First-principles data

At the r²SCAN+rVV10 level, Rb2TiSb2 (space group Ibam) shows a Ti–Sb nearest-neighbor distance of 2.68 Å and a Rb–Sb nearest-neighbor distance of 3.70 Å.
At the r²SCAN+rVV10 shifted to the HSE06 gap level, cubic perovskite cesium lead bromide shows a direct absorption coefficient at 589 nm of 0.00 per μm and an ideal solar cell efficiency η (thickness L = 0.5 μm, direct absorption) of 18.7 %.
At the r²SCAN+rVV10 level, trigonal Ba9 N2 Sb3 (space group P-3m1) shows a Ba–N nearest-neighbor distance of 2.56 Å and a Ba–Sb nearest-neighbor distance of 3.84 Å.
According to r²SCAN+rVV10 shifted to the HSE06 gap, monoclinic C9H8O (space group P21/c) has a refractive index n (λ → ∞) of 1.90, an electronic part of the relative permittivity (εel) of 3.61, a refractive index at 589 nm of 2.01, an optical birefringence (λ → ∞) of 0.706, a Δn at 589 nm of 0.896 and a direct optical absorption onset E_onset at 1 μm⁻¹ of 3.56 eV.